Computed values

1. bare Mo(110), reaction Hf(NO3)4 → HfN4O12* (scission of its N-O bond), 1.12 nm² cell, gas at 10 Pa: transition-state theory on optB88-vdW//r2SCAN+rVV10 (remark: r2SCAN+rVV10 missed its lab check on sticking probabilities; a lower, reacted state exists; an upper limit; no saddle was found) log10 of the reactive sticking probability at 250 °C 0.0